Simulation summary

formula, space group, theory, result
Al2 Cu3 O6 Sc1, "C2/m, No. 12", GGA-PBEsol, cell volume per atom 11 Å3/atom
CsCaBr2I, Pmma, GGA-PBE, elastic-constant Debye temperature TD 153.8 K